formula; symmetry; system; theory; remark; surface formation energy [J/m²]
Pd₁₅P₂(112̄0) surface; R3̄; -; r2SCAN+rVV10; -; 1.85
MgPd6Sn; P4/mmm; (001) surface; r2SCAN meta-GGA; -; 1.47
Au₄V(121) surface; I4/m; -; r2SCAN meta-GGA; -; 1.08
Sn₄Cu₉Ba(110) surface; I4/mcm; -; r2SCAN meta-GGA; -; 1.01
SrBi2O6; P-31m; (10-12) surface; r2SCAN meta-GGA; -; 1.03
Ag2MgSiS4; Pmn21; (230) surface; r2SCAN meta-GGA; perhaps lowered by a distortion; 0.32
Cu₃Sc₃Sb₄(211) surface; I4̄3d; -; r2SCAN meta-GGA; may be polar; 0.96
HfZr15O32; P1; (1-31) surface; r2SCAN meta-GGA; -; 1.38
Lu7Bi8RhO32; C2; (011) surface; r2SCAN meta-GGA; -; 0.97
MnSr₈Ba₇O₁₆(111) surface; C2/m; -; r2SCAN meta-GGA; -; 0.46
CdSiAsP; I212121; (012) surface; r2SCAN meta-GGA; -; 0.72
ordered ZnSn₀.₅Si₀.₅N₂(010) surface; Pc; -; r2SCAN meta-GGA; -; 1.84
Y₄O(312̄) surface; C2/c; -; r2SCAN+rVV10; -; 0.91
Ir₂CoTe₆(001) surface; C2/m; no spin; r2SCAN meta-GGA; -; 0.20
Zr₃CAs(010) surface; Cmcm; -; r2SCAN meta-GGA; -; 1.57
Co2B; I4/mcm; (312) surface; r2SCAN meta-GGA; -; 2.78